Computed values

HSE06 gives interstitial H near the interface of amorphous Al2O3 on ZnO(11-20) (host a-Al2O3, depth from interface 1: 1.8 Å, bonded neighbors: 1 O at q = +1, 1 Al at q = -1) (remark: one site in one model; one charge is only metastable; not converged with the cell's size; this method missed its lab check) a thermodynamic charge-state transition energy (+1/-1) measured from the valence band top of amorphous Al2O3 of 3.48 eV and a trap level (+1/-1) below E_C of a-Al2O3 of 1.96 eV.
HSE06 predicts that N-on-O substitutional defect near the amorphous Al2O3/amorphous In3GaZn2O8 heterointerface (z = 5.3 Å into a-Al2O3 (z = 0 at interface 1), bonding neighbors: 4 Al) (remark: one site in one model; this method missed its lab check) has a thermodynamic charge-state transition energy (0/-1) measured from the valence band top of amorphous Al2O3 of 2.10 eV and a trap level (0/-1) below E_C of a-Al2O3 of 3.34 eV.
HSE06 predicts that oxygen interstitial near the heterointerface of an amorphous Al2O3 film on amorphous SiO2 (interface 2, 0.5 Å into a-Al2O3, charge +1: bonded to 1 O + 1 Si, charge -2: bonded to 1 Al + 1 Si) (remark: one site in one model; the defect moves or rebonds away from this site; this method missed its lab check) has a thermodynamic charge-state transition energy (0/-1) measured from the valence band top of amorphous Al2O3 of 1.86 eV, a trap level (0/-1) below E_C of a-Al2O3 of 3.58 eV, a thermodynamic charge-state transition energy (0/-1) measured from the valence band top of amorphous SiO2 of 2.34 eV, a trap level (0/-1) below E_C of a-SiO2 of 5.13 eV, a thermodynamic charge-state transition energy (-1/-2) measured from the valence band top of amorphous Al2O3 of 2.12 eV and a trap level (-1/-2) below E_C of a-Al2O3 of 3.31 eV.
HSE06 gives interstitial O near the interface of Al2O3 on GaN(0001) (3.8 Å into the amorphous Al2O3 from interface 1, the Ga face, (0001), of GaN against Al2O3, bonded to 2 Al + 1 O at charge 0, bonded to 3 Al at charge -2) (remark: one site in one model; a metastable level; this method missed its lab check) a thermodynamic charge-state transition energy (-1/-2) measured from the valence band top of amorphous Al2O3 of 1.70 eV and a trap level (-1/-2) below E_C of a-Al2O3 of 3.73 eV.